First-principles data

compound, symmetry, functional, number of electrons in occupied 4d states per Y atom, VBM-referenced center of mass of the occupied Y 4d partial DOS [eV], number of electrons in occupied 4d states per Nb atom, VBM-referenced center of mass of the occupied Nb 4d partial DOS [eV], number of electrons in occupied 3d states per Co atom, VBM-referenced center of mass of the occupied Co 3d partial DOS [eV]
YNbCo2Sb2, Pmn21, DFT (r2SCAN), 2.4, -2.13, 4.3, -2.25, 8.0, -1.28